DFT results

We ran DFT-PBEsol on Ti₃WIrCu₅ in Amm2 (at 4 GPa) and found that its mean atomic volume is 13.2 Å^3/atom.